First-principles data

Ba2ZnO3 [No. 15], substitutional Co on the Zn site (Co_{Zn}), 1-in-4 replacement; PBEsol; energy of substitution 1.71 eV